Calculated properties

amorphous SiO2 with 1.4 free OH per nm², etch step (*O)3SiF + HF(g) → (*O)2SiF2 + *OH (HF breaking the Si-O back bond), at the Si that starts bonded to F at 1.58, O at 1.62, O at 1.64 and O at 1.66 Å, whose 1.66 Å bond breaks, 1.45 nm² cell; r2SCAN+rVV10 (remark: one patch of a glass that a learned potential made; one site of one small amorphous model; the surface is metastable, as it has a lower form); E_HOMO (slab, before reaction, vs. vacuum) -8.06 eV; lowest unoccupied orbital energy of the initial slab on the absolute vacuum scale -2.29 eV; change in outward dipole moment per cell from the initial surface to the transition state 0.00 e Å